crystal	symmetry	system	theory	result
H4SnNCl3	R3, no. 146	same cell size and shape as H4SnNBr3	LAK	electron effective mass 1.35 mₑ
Cd3Pb2SeTe4	I4mm, no. 107	-	PBEsol	mean atomic volume 28.8 Å³ per atom